Formula & System & Theory & Remark & ΔE_IS relative to a lone neutral passivated DB and H₂O gas [eV] \\
\hline
unsaturated Ga bond with As_2O back-bonds near the interface of Al₂O₃ on cation-terminated In₀.₅Ga₀.₅As(001) & 0.5 Å into the In0.5Ga0.5As from interface 2, the lower cation-terminated (001) face of In0.5Ga0.5As against Al2O3, total charge 0, reaction: Ga-F + H2O → Ga-OH + HF & r²SCAN & one path at one site in one model; an end point may not be fully relaxed; the path dips below its start; not checked against measurements & 0.15 \\